Simulation summary

| Formula | Space group | System | Theory | Remark | Result |
|---|---|---|---|---|---|
| TaAu$_{5}$ | C2/m | (100) face, 17.9 Å film | HSE06 | - | density of states within about 0.2 eV of the Fermi energy 0.357 states/eV per atom |
| CuSeO$_{4}$ | C2/c | Ta atom occupying a Se lattice site, 1 in 6 | HSE06 | doubtful | theoretical max. energy gap near E$_{F}$ 2.700 eV |
| LaY3Bi2AsTe | C2/m | - | HSEsol | - | density of states within about 0.4 eV of the Fermi energy 0.278 states/eV per atom |
| InGa$_{6}$As$_{4}$Sb$_{3}$ | P1 | neutral Sb-on-As antisite defect (site 1 of 4), 28-atom cell, from the pure elements | r²SCAN | - | ΔE$_{f}$ 0.43 eV |
| 1T-HfTe2 | P-3m1 | Fe substituting for Hf, 1 in 9 | mBEEF | - | density of states within about 0.4 eV of the Fermi energy 0.295 states/eV per atom; electron spin polarization in an energy window around E$_{F}$ 5.15 %; M$_{tot}$ per cell 4.674 μB; largest atomic spin magnetic moment 3.560 μB |
| ScPtIn2 | C2/m | neutral Pt-on-In antisite (4-fold site), 32-atom cell | HISS | - | density of states within about 0.4 eV of the Fermi energy 0.414 states/eV per atom |
| Na3Bi | P-3c1 | Si substituting for Bi, 1 in 6 | PBEsol | doubtful: differences from other cells or methods may come from unequal k-meshes, smearings or other settings | largest atomic spin magnetic moment 0.330 μB |
| RuNi4Al5 | C2/m | (100) surface, 11.8 Å film | r²SCAN | - | electron work function 4.34 eV |